Calculated properties

With RPBE at r2SCAN's lattice, we obtain for a pair made of the H interstitial and a vacancy on the C sublattice in zinc-blende silicon carbide (3C polytype, charge 0, C2v symmetry) an average distance between the defect H atom and 2 neighboring Si atoms of 1.634 Å.